Within optB86b-vdW, In$_{2}$GaAsSb$_{2}$ (#119) is found to have a calculated band gap of 0.00 eV.
Within HSE, CdZn$_{4}$Te$_{5}$ (#156) (biaxial ε$_{∥}$ = +2%, (0001) plane) is found to have a calculated band gap of 1.84 eV.
Within DD-RSH-CAM, RbNaCd$_{2}$P$_{2}$ (#99) (with the lattice vectors of RbNaMg$_{2}$P$_{2}$) is found to have a calculated band gap of 1.01 eV.
Al5AsSb4 (I-4) (at 0.5 GPa) was studied in HSE, where its calculated band gap equals 1.80 eV.
As measured, SiC (R3m) has a band gap of 3.0 eV (15R, indirect). 15R-silicon carbide was studied in DFT-LDA, where its calculated band gap equals 1.91 eV.
Ta$_{2}$HfSi$_{3}$C$_{6}$ (#156) was studied in optB86b-vdW, where its calculated band gap equals 0.00 eV.
Within HSEsol, YCuGa$_{5}$ (#123) is found to have a calculated band gap of 0.00 eV.
CsKCd2As2 (P4mm) (on the lattice of RbKCd2As2) was studied in GGA-PBEsol, where its calculated band gap equals 0.27 eV.
Within GGA-PBEsol, La$_{2}$RuPd (#225) is found to have a calculated band gap of 0.00 eV.
In experiments on unstrained Ni2B (I4/mcm), the band gap is 0 eV (metallic, no gap). Within v2-sregTM, dinickel boride (#140) (under biaxial strain of +2% in the (001) plane, other dimensions fixed) is found to have a calculated band gap of 0.00 eV.
Within HISS, PbSiO$_{4}$ (#65) is found to have a calculated band gap of 2.80 eV.
CsLuO$_{2}$ (#166) was studied in TPSSh, where its calculated band gap equals 3.27 eV.